First-principles data

(Ca,Ta)-codoped HfO2 in the non-polar Pbcn phase, with Ca on 3.12% and Ta on 6.25% of cation sites, stress-free, one quasi-random Hf29Ta2CaO64 cell / r²SCAN+rVV10 / effective coordination number of Ta: 5.7 / mean bond length of Ta: 1.990 Å / effective coordination number of Hf: 5.8 / mean bond length of Hf: 2.079 Å / effective coordination number of Ca: 5.9 / mean bond length of Ca: 2.256 Å
P21/c monoclinic phase of HfO2 with Ba dopants on 6.25% of cation sites and Ta co-dopants on 12.5%, stress-free, one quasi-random Hf26Ta4Ba2O64 cell / r²SCAN+rVV10 / effective coordination number of Ta: 6.0 / mean bond length of Ta: 2.012 Å / effective coordination number of Hf: 6.3 / mean bond length of Hf: 2.116 Å / effective coordination number of Ba: 7.1 / mean bond length of Ba: 2.518 Å
antipolar orthorhombic (Pbca) HfO2 with Mg on 6.25% of the cation sites and Ta on 12.5% of the cation sites, stress-free, one quasi-random Hf26Ta4Mg2O64 cell / r²SCAN+rVV10 / effective coordination number of Ta: 6.6 / mean bond length of Ta: 2.044 Å / effective coordination number of Hf: 6.8 / mean bond length of Hf: 2.128 Å / effective coordination number of Mg: 6.4 / mean bond length of Mg: 2.162 Å